DFT results

r2SCAN+rVV10 predicts that a MoTeS/PtSSe heterobilayer has a binding energy of 16.44 meV/Å², a spacing of 3.357 Å and an interface dipole of 0.135 eV.
r2SCAN gives Na_i at the GaAs/Ge(110) heterointerface (1.46×10¹⁴ per cm²) an energy relative to the main interface site (as an interstitial, in the interior of Ge) of 0.14 eV, an energy relative to the main interface site (as an interstitial, in the interface) of 0.00 eV and an energy relative to the main interface site (as an interstitial, in the interior of GaAs) of 0.13 eV.
r2SCAN+rVV10 predicts that a cubic TmAu(111)/tetragonal LuPO4(110) junction has a shortest distance across of 2.17 Å and an interface dipole of 0.14 eV.
r2SCAN+rVV10 predicts that a TiO2(112) (I41/amd)/tetragonal Cs2HgO2(110) junction has a work of separation of 0.27 J/m², a shortest distance across of 3.15 Å and an interface dipole of 1.31 eV.
r2SCAN+rVV10 gives the Pd(111)/rock salt-type LiCl(001) interface (remark: this method failed a lab check: a work of adhesion's change between two substrates) a work of separation of 0.61 J/m², a work of adhesion (at most twice the metal's surface energy) of 0.61 J/m² and a contact angle of 133 degrees.
r2SCAN+rVV10 with HSE06 band edges predicts that the cubic LaMg(100)/hexagonal BN(0001) interface (remark: this method failed a lab check: a barrier's change between two metals on one substrate) has an electron barrier of 1.16 eV and a hole barrier of 4.36 eV.
r2SCAN+rVV10 gives P4/nmm LaOCl(001) on Fm-3m Cu(100) (remark: this method missed its lab check) an electronic permittivity of the film along the normal of 3.95.
r2SCAN+rVV10 gives a CsCl-type TiTc(110)/cubic Si(110) junction (remark: this method failed a lab check: work of separation) a work of separation of 4.35 J/m².
HSE06+SOC predicts that an Al0.1875Ga0.8125As0.0625Sb0.9375/AlGaSb (Al content 56.25%) heterostructure (substrate: InAs(110)) has an electron barrier from the first layer into the second of 0.281 eV, a hole barrier from the first layer into the second of 0.103 eV, a theoretical first layer's gap of 0.778 eV and a theoretical second layer's gap of 1.162 eV.
r2SCAN+rVV10 with HSE06 band edges gives the tetragonal TaO2(100)/anosovite-type Ta3N5(110) interface (remark: this method failed a lab check: a barrier's change between two metals on one substrate) an electron barrier of 0.06 eV and a hole barrier of 2.17 eV.
r2SCAN+rVV10 with HSE06 band edges predicts that P42/mnm TaO2(110) on Pmc21 InGaN2(110) [wurtzite (10-10)] (remark: this method failed a lab check: a barrier's change between two metals on one substrate) has an electron barrier of -0.14 eV and a hole barrier of 1.74 eV.
r2SCAN with HSE06 band edges gives the YAu/diamond(111) interface (remark: this method failed its lab check) an electron barrier of 4.26 eV and a hole barrier of 1.04 eV.
r2SCAN+rVV10 gives Pb(001) on ZrO2(−111) (baddeleyite structure) (remark: this method failed a lab check: a work of adhesion's change between two substrates) a work of separation of 0.44 J/m², a work of adhesion (at most twice the metal's surface energy) of 0.44 J/m² and a contact angle of 93 degrees.
r2SCAN+rVV10 gives a hexagonal TaB2(10-11)/D0a Cu3Al(021) junction a work of separation of 2.82 J/m², a shortest distance across of 2.10 Å and a contact potential of -0.31 eV.
r2SCAN predicts that ScH2 on diamond(111) has an interface energy of 2.50 J/m².
r2SCAN+rVV10 with HSE06 band edges gives P21/m MoTe2(001) on Imma Zn2SnO4(101) [spinel (111)] (remark: this method failed a lab check: a barrier's change between two metals on one substrate) an electron barrier of 1.75 eV and a hole barrier of 1.07 eV.